Computed values

Within GGA-PBEsol, rhombohedral ordered Ta0.6Nb0.4C (R-3m) ((0001) plane strained biaxially by +1%) is found to have a length of lattice vector a of 3.175 Å, a lattice constant c of 38.22 Å, a density ρ of 11.78 g/cm3, a mean NN distance of 2.228 Å, a smallest first-neighbour distance of niobium of 2.230 Å and a longest center-to-vertex distance in the Nb coordination polyhedron of 2.243 Å.
orthorhombic germanium dioxide (Pccn) ((001) plane strained biaxially by +1.5%) was studied in r²SCAN, where its length of lattice vector a equals 5.046 Å, its unit cell dimension b equals 8.904 Å, its lattice constant c equals 8.651 Å, its density ρ equals 3.576 g/cm3, its mean NN distance equals 1.732 Å and its smallest first-neighbour distance of germanium equals 1.720 Å. When unstrained GeO2 (phase not stated) is measured, the density is 4.228 g/cm³ (given as specific gravity).
Si3GeC2 (Cc) was studied in r²SCAN, where its length of lattice vector a equals 5.809 Å, its unit cell dimension b equals 10.09 Å, its lattice constant c equals 5.736 Å, its density ρ equals 3.775 g/cm3, its mean NN distance equals 1.979 Å and its angle between the a and c axes of the conventional cell equals 108.7 degrees.
Within GGA-PBEsol, rhombohedral AlCu (R-3m) is found to have a length of lattice vector a of 2.748 Å, a lattice constant c of 12.21 Å, a density ρ of 5.644 g/cm3, a mean NN distance of 2.581 Å, a smallest first-neighbour distance of aluminum of 2.581 Å and a longest center-to-vertex distance in the Al coordination polyhedron of 2.748 Å. Measurements on AlCu (body-centered orthorhombic) find a density of 5.13 g/cm³.